Q: What does HLE17 give for Co$_{4}$Al$_{3}$ (I4/mmm)?
A: The calculated E$_{gap}$ is 0.00 eV.

Q: What does DFT-PBEsol give for YS$_{2}$ (P4$_{2}$/mnm)?
A: The R(589 nm) is 4.384 %, the refractive index at 589 nm is 1.411, the k at 589 nm is 0.300, the refractive index at 193 nm is 2.153 and the k at 193 nm is 1.195.